Computed values

- SnGeSe2, sheet, uniaxial ΔL/L_0 = +0.8% along the in-plane direction orthogonal to a shortest lattice vector: DFT (PBEsol) energy relative to the unstrained cell 0.128 meV/atom, uniaxial stress, positive in tension 0.157 N/m
- GeBi2Te4 (space group R3m, No. 160), (0001) plane strained biaxially by +3%, remaining dimensions unchanged: r²SCAN+rVV10 energy relative to the unstrained cell 16.15 meV/atom, mean in-plane stress, positive in tension 2.474 GPa
- Ge7Si (space group Pmm2), +3% biaxial strain in the (100) plane, other dimensions held: PET-MAD-S 1.6 (machine-learned potential) energy relative to the unstrained cell 18.46 meV/atom, mean in-plane stress, positive in tension 4.114 GPa
- In5GaAlN7 (space group R3m), -2.4% biaxial strain in the (0001) plane: DFT (PBE) energy relative to the unstrained cell 15.15 meV/atom, mean in-plane stress, positive in tension -7.076 GPa
- BaPbHfZrO6 (space group Pmmm, No. 47), +2% strain along [010], no Poisson relaxation: MACE-MPA-0+D3(BJ) (machine-learned potential) energy relative to the unstrained cell 4.918 meV/atom, uniaxial stress, positive in tension 5.267 GPa
- InBP2 (space group P-4m2, No. 115), +1% isotropic strain within the (001) plane: LAK energy relative to the unstrained cell 1.857 meV/atom, mean in-plane stress, positive in tension 1.727 GPa
- HfZrO4 (space group Pmmn, No. 59), -0.8% uniaxial strain parallel to [001]: PET-OMat-S (machine-learned potential) energy relative to the unstrained cell 0.579 meV/atom, uniaxial stress, positive in tension -2.090 GPa
- GeSi2N4 (space group R3m, No. 160), -2.4% uniaxial strain parallel to [1-100]: CHGNet 0.3.0 (machine-learned potential) energy relative to the unstrained cell 5.369 meV/atom, uniaxial stress, positive in tension -7.869 GPa
- MnFePd3Ni3 (space group P-4m2, No. 115), -1.6% isotropic strain within the (100) plane: PET-OMat-S (machine-learned potential) energy relative to the unstrained cell 4.043 meV/atom, mean in-plane stress, positive in tension -3.237 GPa
- Zn4S3Se (space group P3m1, No. 156), +2% uniaxial strain parallel to [0001]: Stillinger-Weber (force field) energy relative to the unstrained cell 2.127 meV/atom, uniaxial stress, positive in tension 1.636 GPa
- In5P4Sb (space group R3m, No. 160), -2% isotropic strain within the (11-20) plane: GFN1-xTB (tight binding) energy relative to the unstrained cell 3.125 meV/atom, mean in-plane stress, positive in tension -1.228 GPa
- Cs2MoNaF6 (space group Fm-3m, No. 225), -2.4% isotropic strain within the (111) plane: PET-OMat-S (machine-learned potential) energy relative to the unstrained cell 4.664 meV/atom, mean in-plane stress, positive in tension -1.763 GPa